Calculated properties

r2SCAN predicts that an In atom (bonded to 6 O; 3.71 Å from the defect) at an O vacancy (charge 0; the missing O was bonded to 1 In and 2 Ga; nearest metals In at 1.6 Å, Ga at 1.8 Å, Ga at 2.1 Å, In at 2.9 Å and In at 3.6 Å) in a-In–Ga–Zn–O with cation ratio In:Ga:Zn = 2:3:1 (remark: such values missed their lab check, which had only other elements; a learned potential made the glass) has a ¹¹⁵In quadrupolar coupling constant C_Q of -180 MHz and a quadrupole asymmetry parameter η of 0.07.